Task: estimate the r2SCAN on r2SCAN+rVV10 geometries result for a surface Ru atom (bonded to H and 9 Ru, and to C of the adsorbate; 1.2 Å below the adsorbate-free surface's top heavy atom) beside intact adsorbed (benzene)(1,3-cyclohexadiene)ruthenium on Ru(0001), with a quarter layer of O in hcp hollows (2×2) (coverage 0.99 per nm²).
Answer: Bader charge on Ru in the ground state 0.05 e and QTAIM charge of Ru in the presence of the core hole, including the hole's charge -0.24 e